Calculated properties

Sc<sub>3</sub>Al<sub>2</sub>N<sub>5</sub> [R-3m, #166], +1% (0001) biaxial strain | DFT (PBEsol) | lowest optical phonon at the zone centre (negative if imaginary): 119.5 cm⁻¹
Sr<sub>2</sub>Mg<sub>2</sub>PdPtSi<sub>4</sub> [C222, #21] | DFT (PBEsol) | lowest optical phonon at the zone centre (negative if imaginary): 85.58 cm⁻¹